Calculated properties

| Compound | Symmetry | Case | Theory | Remark | Substitutional energy [eV] |
|---|---|---|---|---|---|
| B11 AgTi | P4/nmm, No. 129 | Na_Ti, on 1 of 16 sublattice sites | r2SCAN+SOC | doubtful: it includes the strain energy of another functional's geometry | 2.57 |